DFT results

Q: What does HSE give for Cu5SnSb (space group P4/mmm, no. 123) (remark: doubtful: it relaxed to a cell whose proportions differ from the given one's by over 8%)?
A: The enthalpy of formation is 0.03 eV atom⁻¹.

Q: What does HSE give for HgCdSSe (space group Pmm2) (remark: doubtful: it includes the strain energy of another functional's geometry)?
A: The enthalpy of formation is -0.50 eV atom⁻¹.

Task: estimate the r2SCAN+rVV10 result for Al3N2P (space group Imm2) (remark: doubtful: it includes the strain energy of another functional's geometry).
Answer: enthalpy of formation -1.18 eV atom⁻¹

Q: What does BEEF-vdW give for Sn2SiGe (space group Imm2, no. 44) (remark: doubtful: it includes the strain energy of another functional's geometry)?
A: The enthalpy of formation is 0.12 eV atom⁻¹.